Computed values

When MgAuCa6 (C2/m, No. 12) is calculated with PET-OMAD-S (machine-learned potential), the ΔHf is -0.16 eV/atom. We ran MACE-MPA-0 (machine-learned potential) on ZnFeCo2 (P4/mmm, No. 123) and found that its C44 is 119.2 GPa, its ν (Hill average) is 0.284, its vL (polycrystal) is 5.827 km/s, its transverse acoustic velocity vT in polycrystalline form is 3.201 km/s and its Debye temperature derived from elastic moduli is 464.8 K. We ran PBE+U on MnRh3O6 (Cmmm, No. 65) and found that its max. atomic spin moment ms is 4.490 Bohr magnetons. We ran GGA-PBE on Tl2Li4CSe (R-3m, No. 166) and found that its DOS within ~0.2 eV of EF is 0.267 states/eV per atom.